Q: What does CAM-B3LYP give for Cd4SeTe3 (R3m)?
A: The median optical transition energy is 7.774 eV.

Q: What does HSE06+BSE give for tetragonal B2AsP (P-4m2) ((2+2) SL)?
A: The median optical transition energy is 5.978 eV.

Task: estimate the LDA result for tetragonal GeS2 (P42/nmc).
Answer: median optical transition energy 5.275 eV

Task: estimate the mTASK result for tetragonal BaCdBiH (P4/nmm).
Answer: median optical transition energy 3.973 eV